compound; system; functional; remark; result
amorphous In-Zn oxide (In:Zn = 1:2); "O atom (neighbours Zn at 1.99 Å (which has 4 O), Zn at 2.02 Å (4 O), Zn at 2.07 Å (4 O), In at 2.25 Å (5 O); 3.0 Å from the defect) at an O vacancy (charge +1; the missing O was bonded to 2 In and 1 Zn; nearest metals Zn at 1.7 Å, In at 1.8 Å, In at 2.3 Å, In at 3.3 Å and Zn at 3.6 Å)"; r²SCAN; "a learned potential made the glass; this form is never the stable one in HSE06"; "atomic s spin population ρ_s in the PAW sphere 0.005 electrons; p-orbital spin population in the atom's PAW sphere 0.078 electrons"
solid Zn(tmeda)Cl2; molecular crystal, space group P21/c, Z = 4 in the primitive cell; r²SCAN-D4//rev-vdW-DF2; the same calculation in rev-vdW-DF2 missed its lab check on differences between like compounds; "ΔE_sub (static, no vibrations) 120.9 kJ/mol; solid-to-gas enthalpy change at 298 K 115.1 kJ/mol; D4 dispersion contribution to the static sublimation energy 47.3 kJ/mol"